Calculated properties

gas-phase reaction SnH3(iBu) → SnH2 + isobutane | ωB97M(2)//PBE0-D3(BJ) (remark: not checked against measurements) | enthalpy of activation at 298 K (one step) 231.3 kJ mol⁻¹
amorphous In-Ga-Zn oxide (In:Ga:Zn = 1:3:2), Zn atom (bonded to 4 O; 3.62 Å from the defect) at an O vacancy holding one H (charge +1; as H on metal; the missing O was bonded to 1 Ga and 3 Zn; nearest metals Ga at 1.7 Å, Zn at 2.1 Å, Zn at 2.1 Å, Zn at 2.3 Å and Ga at 3.0 Å) | HSE06 on r2SCAN geometries (remark: such values missed their lab check; a learned potential made the glass) | C_Q(⁶⁷Zn) -20.2 MHz
β-Si3N4 (0001) facet functionalized with NH2 at 6.0/nm² and NH at 6.0/nm², Si atom (bonded to 4 F, and to N of the surface) of intact adsorbed SiF4, θ = 0.67 nm⁻² | HSE06 ΔSCF on r2SCAN+rVV10 geometries (remark: its lab check passed, but had no case like this) | Si 2p3/2 BE (vs. E_vac of the adsorbate-free surface, one-point calibration to experiment) 107.80 eV | silicon 2p3/2 core-electron binding energy shift (ΔCEBE) from the same level in the substrate 3.12 eV
Si–O bond scission in aqueous Si(OSiH3)2(OH)-OSiH3, a molecular model of SiO2, by H2O with the aid of H3PO4, microsolvated by 3 extra waters, 1 mol/L etchant, associative route | ωB97M-V/SMD//B3LYP-D4 (remark: this method missed its lab check; the change with temperature is unreliable) | Gibbs free energy barrier at 80 °C (largest rise from the reactants or any preceding minimum) 84.5 kJ mol⁻¹ | decadic logarithm of the Eyring–Polanyi rate per bond in s⁻¹ at 80 °C with etchant at 1 mol dm⁻³ 0.4 | Gibbs free energy barrier at 160 °C (largest rise from the reactants or any preceding minimum) 102.9 kJ mol⁻¹ | decadic logarithm of the Eyring–Polanyi rate per bond in s⁻¹ at 160 °C with etchant at 1 mol dm⁻³ 0.5
Al (Fm-3m), freestanding 2.99-nm-thick (111)-oriented thin film, 13-layer slab | DFT (r2SCAN) (remark: this method missed its lab check on elements' work functions) | work function 4.08 eV
polar o-HfO2 co-doped with cation-site Ta (12.5%) and anion-site N (6.25%), 0 GPa, Hf28Ta4O60N4 quasirandom supercell, single configuration | DFT (r2SCAN) (remark: not checked against measurements) | bulk modulus (Voigt–Reuss–Hill average) 224 GPa | shear modulus (Voigt–Reuss–Hill average) 119 GPa
amorphous Ga-Zn oxide (Ga:Zn = 5:1), O atom (bonded to 3 Ga at 1.84 to 1.96 Å), defect-free, quenched sample 1 | LAK on r2SCAN geometries (remark: such values missed their lab check; a learned potential made the glass) | ¹⁷O C_Q 5.35 MHz
beta-Ga2O3, Ga-site C, 4i Wyckoff site, 4 O neighbours, mean distance 1.85 Å, chemical potentials set to the elemental phases | hybrid DFT (HSE06) (remark: not checked against measurements) | formation energy with the Fermi level at midgap 2.83 eV | lowest-formation-energy charge state at midgap 1 e | defect formation energy at the valence band maximum (q = +1) 0.71 eV
Si0.5Ge0.5(100)-(2×1), with one H on each dimer atom, band of the bend of SiH bonded to two Ge and Si (2 modes per cell) at the reacting site after the step Si-H* + Hf(NMe2)4 → Si-Hf(NMe2)3* + HNMe2, 1.2 nm² cell | r2SCAN+rVV10 (remark: one random arrangement of the alloy; the product may have lower forms) | intensity-weighted centroid of the harmonic frequencies 627 cm^-1 | harmonic band position after H → D exchange 465 cm^-1
gaseous PH2Ph, name: phenylphosphine | binary-encounter-Bethe (BEB) theory on Hartree-Fock orbitals with an ωB97M-V threshold (remark: not checked against measurements) | k_ion (Maxwellian electrons, k_BT = 2 eV) 6.2e-16 m³/s | k_ion (Maxwellian electrons, k_BT = 3 eV) 4.4e-15 m³/s | k_ion (Maxwellian electrons, k_BT = 5 eV) 2.5e-14 m³/s | k_ion (Maxwellian electrons, k_BT = 10 eV) 1.2e-13 m³/s
a-SiC:H with 42 at.% H (modeled as Si40C44H60), one He atom, at the limiting aperture of a single model cell, centered 1.83 Å from the closest atom of the undeformed glass, with a nearest contact of 1.92 Å from diffusant He to network H | r2SCAN+rVV10 (remark: not checked against measurements; the glass is a bond-switching model) | permeation energy barrier ΔE_perm (top of the easiest pathway through the glass, with the free gas as zero) 0.33 eV | migration barrier from the lowest-energy site to the highest saddle point on the most favorable path through the glass 0.34 eV | ZPE-corrected minus uncorrected permeation barrier 0.04 eV
clean silicon (001) surface with a 2×1 reconstruction, reaction S (adatom) + Si (top layer) → S (top layer) + Si (adatom) (an adatom's exchange into the top layer), 2.36 nm² supercell | rev-vdW-DF2//r2SCAN+rVV10 (remark: not checked against measurements; a bare dimer is flat rather than buckled in some state; its electronic state is in doubt) | forward reaction barrier, E_a,fwd 1.69 eV | activation energy for the back reaction 0.80 eV
gas-phase reaction GaH2(SH) → GaH + H2S | ωB97M-V//PBE0-D3(BJ) (remark: not checked against measurements) | enthalpy of activation at 298 K (one step) 239.2 kJ mol⁻¹ | single-step Gibbs free energy barrier at 298 K and 1 bar 235 kJ mol⁻¹ | single-step Gibbs free energy barrier at 500 K and 1 bar 232 kJ mol⁻¹ | single-step Gibbs free energy barrier at 700 K and 1 bar 230 kJ mol⁻¹
neutral hydrolysis of the Ge–H bond of SiGe in aqueous media (cluster model: GeH2(SiH3)–H), neat H₂O, direct path not via an adduct, 3 added explicit H₂O | LC-ωPBE-D3(BJ)/SMD//B3LYP-D4 (remark: this method missed its lab check) | relative Gibbs energy of the pre-reactive complex (25 °C, separated reactants as zero) 21.4 kJ mol⁻¹ | Gibbs energy of the activated complex minus that of the isolated reactants at 25 °C (Ge–O formation and Ge–H rupture with 4-fold hydrogen transfer) 189.5 kJ mol⁻¹ | Gibbs free energy of the product complex relative to the separated reactants at 25 °C 26.0 kJ mol⁻¹
clean (111) facet of Cu, reaction [I]* + Ru(EtCp)2 → EtCp* + [I]Ru(EtCp) (Ru(EtCp)2 = bis(ethylcyclopentadienyl)ruthenium) at a full inhibitor layer of iodoethane (bound by EtI → C2H5* + I*; 2.7 per nm²), less one molecule per cell,, surface cell area 1.48 nm² | r2SCAN+rVV10 (remark: not checked against measurements; an unconfirmed saddle) | TS energy relative to separated reactants 1.11 eV | activation energy from the adsorbed state 2.23 eV
gas-phase ion-pair formation e⁻ + W(O)Me → WMe⁺ + O⁻ + e⁻ | PBE0-D3(BJ)//ωB97X-D3(BJ) (remark: not checked against measurements) | 0 K thermochemical limit for the reaction 13.10 eV
CaGeO3 in its perovskite form, single-domain Pnma phase at 0 K, lattice fixed at its stress-free parameters, a ≤ b ≤ c in pseudocubic notation | DFT (LDA) | minimum principal static relative permittivity 16.8 | intermediate principal static dielectric constant 17.9 | largest eigenvalue of the static dielectric tensor 18.0
an isolated pair of neutral N and In atoms, lowest electronic state found, classical scattering by the repulsive part of the potential, by centre-of-mass energy | scalar-relativistic r2SCAN (remark: not checked against measurements) | σ_m at 100 eV 2.79 Å² | σ_m at 300 eV 1.63 Å² | σ_m at 1000 eV 0.812 Å² | σ_m at 3000 eV 0.362 Å²
amorphous SiO2 with 4.1 OH per nm², band of the bend of CH bonded to two C and Hf (the 6th highest in wavenumber of 6 such; 3 modes per cell) at the reacting site after the step O-H* + O-Hf(C5H5)(NMe2)2* → (O)2Hf(C5H5)(NMe2)* + HNMe2 (earlier: HfCp(NMe2)3 binds at O-H and loses NMe2 as HNMe2), 1.5 nm² cell | DFT (PBEsol) (remark: not checked against measurements; one small patch, and a learned potential made the glass; the product may have lower forms; rough, from few k-points) | IR band intensity per simulation cell (sum over both field directions parallel to the surface) 65 km/mol
Al(OH)2 → Al(OH) + OH (gas phase) | ωB97M-V//ωB97X-D3(BJ) (remark: not checked against measurements) | ΔE_diss(0 K) 3.16 eV
hcp Ru (11-24)[1-100] symmetric tilt grain boundary containing C, solute coverage of one atom per 0.65 nm² | DFT (PBEsol) (remark: only its sign in r2SCAN was checked against measurements) | solute-induced change in the work of separation per solute atom in the Rice-Wang model, lowest-energy site on either fracture surface (negative = embrittling) -0.38 eV
WF4Cl → WF4 + Cl (gas phase) | PBE0-D3(BJ)//ωB97X-D3(BJ) (remark: not checked against measurements) | ΔE_diss(0 K) 3.39 eV
cubic Y2O3 (Ia-3), O-site F paired with an interstitial H atom, ground-state structure at each charge state q | hybrid DFT (HSE06) (remark: the supercell may bias an open shell's anisotropy; not checked against measurements) | lowest principal value of the elastic dipole tensor for q = -1, E_F = E_VBM (positive = expansive) 3.7 eV | median eigenvalue of P_ij for q = -1 and E_F = E_v (positive = lattice expansion) 6.5 eV | most positive principal value of the elastic dipole tensor for charge state -1, Fermi level pinned at the VBM (positive for an expansive defect) 7.4 eV
gaseous RuHCl3, name: trichlorohydridoruthenium | binary-encounter-Bethe (BEB) theory on Hartree-Fock orbitals with an ωB97M-V threshold (remark: not checked against measurements; Hartree-Fock's electronic state may differ from DFT's; a ground state's spin is unsure) | k_ion (Maxwellian electrons, k_BT = 2 eV) 3.1e-16 m³/s | k_ion (Maxwellian electrons, k_BT = 3 eV) 2.6e-15 m³/s | k_ion (Maxwellian electrons, k_BT = 5 eV) 1.8e-14 m³/s | k_ion (Maxwellian electrons, k_BT = 10 eV) 9.6e-14 m³/s
formation of [Zr(H2PO4)(OH)(H2O)6]²⁺ from [Zr(OH)2(H2O)6]²⁺ and H3PO4 in aqueous solution with release of H2O, ligand, in any protonation state: phosphate | PBE0-D3(BJ)/SMD//B3LYP-D4 with no outer waters (remark: not checked against measurements, and ωB97M-V/SMD's mean absolute error on binding constants is 8.1 log units) | decimal logarithm of the equilibrium constant K at 25 °C 6.8
fluorinated monoclinic HfO2(-111) with a surface F density of 18.3 × 10¹⁴ cm⁻² | r2SCAN ΔSCF on r2SCAN+rVV10 geometries (remark: its lab check passed, but had no case like this; the surface is metastable, as it has a lower form; its calibration, in a metal, may not carry over) | interior Hf 4f7/2 XPS peak position (ca. 5 Å deep) on a vacuum-referenced binding-energy scale calibrated with one measured line 23.80 eV
the reaction CH2NH2* → CH2NH* + H* on Rh(111) | optB88-vdW//rev-vdW-DF2 (remark: the same calculation in rev-vdW-DF2 missed its lab check) | transition-state energy relative to the adsorbed reactant 1.33 eV
gas-phase dissociation HfCl2(OiPr)⁺ → HfCl(OiPr) + Cl⁺ | ωB97M-V//ωB97X-D3(BJ) (remark: not checked against measurements; the spin-orbit correction may lower a closed shell slightly too much) | E_diss at 0 K 11.05 eV
amorphous Ta2O5 with 4.7 OH/nm², tetrakis(dimethylamido)hafnium adsorbed on a full inhibitor layer of ethanol (bound by EtOH + OH* → C2H5O* + H2O; 4.7 per nm²), less one molecule per cell,, surface cell area 1.27 nm² | transition-state theory on rev-vdW-DF2//r2SCAN+rVV10 (remark: not checked against measurements; one patch of a glass that a learned potential made; the slab has a lower form; with estimated vibrations) | molecular desorption activation energy from the local Arrhenius slope at 250 °C 1.29 eV | log10 of the rate coefficient for molecular desorption in s⁻¹ at 150 °C 8.4 | log10 of the rate coefficient for molecular desorption in s⁻¹ at 250 °C 11.3
the gas-phase reaction NiI2 + H2 → NiHI + HI | CCSD(T)//PBE0-D3(BJ) (remark: not checked against measurements; the saddle lies below the separated products; the program warned about an electronic state; a large T1 diagnostic; oxidative addition wasn't searched) | ΔH^‡ at 298 K for one step, referenced to isolated reactants 113.4 kJ mol⁻¹
hydroxylated monoclinic ZrO2(-111) surface with a bridging OH density of 4.5 nm⁻², reaction O-H* + (O)2Zr(NMe2)2* → (O)3Zr(NMe2)* + HNMe2 (later ligand exchange; following O-H* + Zr(NMe2)4 → O-Zr(NMe2)3* + HNMe2 and then O-H* + O-Zr(NMe2)3* → (O)2Zr(NMe2)2* + HNMe2; the grafted Zr is bonded to four O of the surface), 1.33 nm² supercell | HSE06-D3(BJ)//r2SCAN+rVV10 (remark: not checked against measurements; may be largely strain) | E_des of the gaseous product 1.65 eV
gaseous Ru(NMe2)⁻, triplet, anion of: (dimethylamido)ruthenium | ωB97X-D3(BJ) | d(Ru–N) 1.937 Å